Calculated properties

With r²SCAN, we obtain for FeCo3 (P-1) an elastic stiffness C44 of 139 GPa, an elastic stiffness C55 of 122 GPa, an elastic stiffness C66 of 130 GPa, an elastic stiffness C14 of -10.4 GPa, an elastic stiffness C15 of 43.1 GPa and an elastic stiffness C16 of 24.8 GPa. Calculations on Sc2TiNiIr2Al3 (Amm2) with r²SCAN yield an elastic stiffness C11 of 177 GPa, an elastic stiffness C12 of 132 GPa, an elastic stiffness C13 of 111 GPa, an elastic stiffness C22 of 202 GPa, an elastic stiffness C23 of 125 GPa and an elastic stiffness C33 of 230 GPa. Calculations on BaRhBi (C2/m) with r2SCAN+rVV10 yield an elastic stiffness C46 of 8.6 GPa. Calculations on CaAg4Si2 (Cmmm) with r²SCAN yield an elastic stiffness C44 of 48.0 GPa, an elastic stiffness C55 of 29.5 GPa and an elastic stiffness C66 of 43.5 GPa.